Formula  Symmetry  Case  Method  Ionization energy [eV]
Na2ThAg2Se4  C2/m  (001) surface, 13.9 Å film  HISS  4.67
PtMnBaO6 (11-20) surface  P312, No. 149  film 10.2 angstroms in thickness  HSE06  6.72